[PBEsol+DMFT] GaCrAg2O4 in C2/m, Va_Ag⁰ defect, 32-atom cell: maximum long-time d-shell magnetic moment in the paramagnetic phase = 2.909 Bohr magnetons, maximum instantaneous local moment of a d shell = 3.064 Bohr magnetons
[PET-MAD-S 1.6 (machine-learned potential)] SnBa2P2 in P21/c: bulk modulus B = 36 GPa
[DFT (r2SCAN)] AmCl3 in P63/m, (0001) surface plane, 8.2 Å film: largest atomic spin magnetic moment = 6.110 Bohr magnetons
[DFT-LDA] In3As2Sb in Cmc21, (110) surface, 8.6 Å film: E_vac − E_CBM = 4.04 eV
[MEAM (force field)] Pt4Mo in I4/m, (100) surface plane, 12.4 Å film: surface energy σ = 2.63 J/m2
[DFT (PBEsol)] In2AuBa8 in C2/m, (001) surface plane, 7.6 Å film: density of electronic states g(E) within roughly 0.2 eV on either side of the Fermi level = 1.150 states/eV per atom
[DFT (r2SCAN)] ordered Ge0.875Si0.125 in P-4m2, In_Ge defect (site 1 of 4), 1 in 28: lattice parameter a = 3.999 Å, cell parameter along the c axis = 11.39 Å, average nearest-neighbor distance at the 4-coordinate dopant site = 2.566 Å, per-atom volume change ΔV/V_0 = 1.545 %
[hybrid DFT (HSE06)] Zn5Zr4Ca in P4/mmm, (110) surface plane, 9.5 Å film: calculated energy gap = 0.00 eV
[HSE06+D3] Sr2TeBr2 in R-3m, freestanding sheet, 3 layers: E_vac − E_VBM = 6.41 eV
[optB88-vdW] AgNi4Zr in F-43m, Cu_Ag defect, 1 in 4 (remark: doubtful: it includes the strain energy of another functional's geometry): substitution energy = -0.13 eV
[DFT (r2SCAN)] Ni2HfSi2 in I4/mmm, Na_Hf defect, 1 in 5: lattice parameter a = 3.761 Å, cell parameter along the c axis = 9.563 Å, average nearest-neighbor distance at the 16-coordinate dopant site = 2.982 Å, per-atom volume change ΔV/V_0 = 1.377 %
[TM] CsLiSeO4 in F-43m, (110) surface, 14.4 Å film: calculated energy gap = 3.82 eV
[N12] Sr2CaCu2 in P4/mbm, La substituting for Ca, 1 in 6: density of electronic states g(E) within roughly 0.4 eV on either side of the Fermi level = 0.826 states/eV per atom
[r2SCAN+D3(BJ)-ATM] fluorite-type Sn2Pt, Ca_Pt defect, 1 in 8: density of electronic states g(E) within roughly 0.4 eV on either side of the Fermi level = 0.363 states/eV per atom
[DFT (PBEsol)] Ag2MgGeO4 in I-4 (remark: doubtful: the gap is so narrow that the bands may be inverted): effective mass of electrons = 0.23 m₀
[BLYP] W2NbGe2Si4 in I4mm, (110) surface plane, 4.6 Å film: density of electronic states g(E) within roughly 0.2 eV on either side of the Fermi level = 0.588 states/eV per atom